Computed values

We ran MACE-MPA-0 (machine-learned potential) on tetragonal Pb₂HfTiO₆ (space group P4/mmm, #123) and found that its formation enthalpy is -2.56 eV per atom.
Experiment gives SiP (Cmc21) a formation enthalpy of -61.9 kJ/mol, or -0.321 eV/atom (298 K). We ran rev-vdW-DF2 on orthorhombic SiP (space group Cmc21) and found that its formation enthalpy is -0.14 eV per atom.
We ran GGA-PBEsol on monoclinic Cu₅Co₃Ni₆ (space group Cm, #8) and found that its formation enthalpy is 0.06 eV per atom.
We ran r2SCAN+D3(BJ) on tetragonal Nb₅S₂ (space group I4/mmm, #139) and found that its formation enthalpy is -0.71 eV per atom.
We ran r²SCAN on orthorhombic Cd₂SbPO₆ (space group Cmcm, #63) and found that its formation enthalpy is -1.84 eV per atom.
We ran GGA-PBEsol on TiCrC (space group R3m) and found that its formation enthalpy is -0.35 eV per atom.
When TiIr2 (space group Fd-3m) is calculated with GGA-PBEsol, the formation enthalpy is -0.36 eV per atom.
We ran LDA on orthorhombic TiRuAl (space group Amm2, #38) (remark: doubtful: it includes the strain energy of another functional's geometry) and found that its formation enthalpy is -0.39 eV per atom.
We ran GGA-PBEsol on hexagonal Hf₄TeS (space group P6̄m2, #187) (P6̄m2 configuration, 50% heteroatomic pairs) and found that its formation enthalpy is -0.73 eV per atom.
We ran N12 on tetragonal TaNb₂Mo₃ (space group I4/mmm, #139) (I4/mmm configuration, 56% heteroatomic pairs) (remark: doubtful: it includes the strain energy of another functional's geometry) and found that its formation enthalpy is -0.14 eV per atom.
As measured, ZnWO4 (P2/c) has a formation enthalpy of -293 kcal/mol (298 K). We ran rev-vdW-DF2 on monoclinic ZnWO₄ (space group C2/c, #15) and found that its formation enthalpy is -2.05 eV per atom.
We ran r2SCAN+rVV10 on tetragonal LaCoSb (space group I4₁md, #109) and found that its formation enthalpy is -0.61 eV per atom.